Q: What does rSCAN give for HfZr₂CN₂ (P3m1, #156)?
A: The density of states within about 0.4 eV of the Fermi level is 0.269 states/eV per atom.

Task: estimate the LDA result for a MnAu₂(001) slab (I4/mmm, #139) (17.4 Å thick film).
Answer: work function 4.87 eV

Q: What does LDA give for a neutral Zr-on-Co antisite (site 1 of 2) in Zr6Co7Al16 (Fm-3m) (29-atom cell)?
A: The density of states within about 0.4 eV of the Fermi level is 0.798 states/eV per atom and the largest spin moment on one atom is 0.000 μB.

Q: What does GGA-PBE give for the (10-10) surface of Ta2TiC3 (P-3m1) (10.9 Å film)?
A: The mean distance to the nearest neighbour is 2.090 Å, the distance between the film's outermost nuclei is 9.595 Å and the shortest distance between two atoms is 2.013 Å.